Simulation summary

Crystal; Symmetry; System; Functional; VBM depth below vacuum [eV]
Cl3IPdRb2; Amm2; (1 1 0) facet, 8.2 Å film; sX-LDA; 6.24
Cs2Cd2OSe2; C2/m; (010) surface, 4.3 Å film; r2SCAN; 3.08